crystal, symmetry, functional, result
Nb5V4O12, Pmn21, r²SCAN+U, "maximum local magnetic moment 2.20 Bohr magnetons; magnetization 0.00 T; lowest energy among non-FM spin configurations, referenced to FM -95 meV per magnetic atom"
Li3Nd2B3O9, P21/c, the Bethe-Salpeter equation (on r²SCAN's bands), S1 exciton binding energy (BSE) 1.028 eV; E(S1) − E(T1) 76.9 meV; lowest bright exciton oscillator strength for optimally polarised light 0.6 per nm³; first bright exciton's total oscillator strength 0.21 per nm³; energy of the first non-dark singlet exciton relative to the lowest singlet 29 meV; splitting between the lowest singlet and the lowest bright exciton 41 meV
Bi8SnGa4Zn6Rb4Sb4, I-42m, r2SCAN, volume 30.4 Å3/atom
lanthanum yttrium telluride LaY4Te6, Cmcm, r²SCAN+rVV10, shear modulus G 25 GPa; elastic modulus 66 GPa